Simulation summary

Compound; Space group; Theory; c-axis resistivity–mean free path product [10⁻¹⁶ Ω m²]
D1a MoNi4; -; DFT-PBEsol; 8.627
Nb2Si; P63/mmc; DFT-r2SCAN; 12.14